Task: estimate the r2SCAN result for a Zn atom (bonded to 4 O and 1 H; to 5 O without the defect; 1.86 Å from the defect) at interstitial H (charge -1; as H on metal; nearest metals Zn at 1.6 Å, Zn at 1.9 Å, In at 2.9 Å, Zn at 3.0 Å and Zn at 3.0 Å) in amorphous oxide of In and Zn in the atomic ratio 1:3 (remark: such values missed their lab check; a learned potential made the glass; usually not the lowest form at this charge).
Answer: C_Q(⁶⁷Zn) -3.6 MHz and EFG asymmetry parameter η 0.17